Calculated properties

## α-cristobalite SiO2(101) functionalized with 4.9 NH2 groups per square nanometer, reaction N-H* + WF6 → N-WF5* + HF (first ligand exchange), 1.63 nm² cell
r²SCAN+rVV10 results
remark: this method missed its lab check on barriers; the surface is metastable, as it has a lower form
Ea (from the adsorbed state): 0.68 eV
energy of the transition state with respect to the infinitely separated reactants: -0.25 eV
reverse energy barrier starting from an intermediate: 0.47 eV
effective activation barrier E_eff (maximum height of any state above any preceding state, desorption included): 1.24 eV